Computed values

Task: estimate the DFT-r2SCAN result for LiNiO₂ (P1̄, triclinic).
Answer: density 4.98 g/cm³, energy above competing phases 44 meV/atom, cohesive energy 4.49 eV/atom and states at Fermi level 0.06 per eV per atom
In the lab, LiNiO2 (layered, R-3m) shows a density of 4.8 g/cm³ (theoretical (crystallographic) density).

Q: What does DFT-r2SCAN give for GdS₃Sc (Pnma, orthorhombic)?
A: The density is 4.59 g/cm³, the energy above competing phases is -9 meV/atom and the cohesive energy is 5.67 eV/atom.

Q: What does DFT-r2SCAN give for Ga₂OsSc (Pm3̄m, cubic)?
A: The magnetic moment is 0.17 μB per atom.

Q: What does DFT-PBE give for In₃LaY₂ (P3̄m1, trigonal)?
A: The volume is 28.2 Å³ per atom.

Q: What does r2SCAN+U+rVV10 give for NiVOF5 (P-1)?
A: The density is 4.00 g/cm³ and the energy above competing phases is -11 meV/atom.

Task: estimate the DFT-HSE06 result for LiLuO₂ (Pnma, orthorhombic).
Answer: computed least direct gap 6.14 eV and density 7.56 g/cm³

Q: What does r2SCAN+U give for Cs₄Mn₃O₁₅V₄ (C2/m, monoclinic)?
A: The formation energy is -2.34 eV per atom.

Task: estimate the DFT-r2SCAN result for HSeY (P6̄m2, hexagonal).
Answer: density 5.61 g/cm³, energy above competing phases -89 meV/atom and cohesive energy 4.66 eV/atom

Q: What does r2SCAN+rVV10 give for Br₆Ti₂V (Pnn2, orthorhombic)?
A: The volume is 25.4 Å³ per atom.

Q: What does r2SCAN+U give for Ac₂Al₂BrO₇V (P4bm, tetragonal)?
A: The magnetic moment is 0.00 μB per atom.

Task: estimate the DFT-HSE06 result for PdSSe (Cc, monoclinic).
Answer: computed band gap 1.75 eV
Experimentally, PdSSe (PdS2 type) has a band gap of 0.65 eV.

Q: What does DFT-r2SCAN give for GdHfIr₂ (Fm3̄m, cubic)?
A: The largest atomic moment is 7.04 μB, the magnetisation is 1.07 T, the size of the spin polarisation at Fermi level is 22 % and the lead of parallel spins over the best other order is 9 meV per magnetic atom.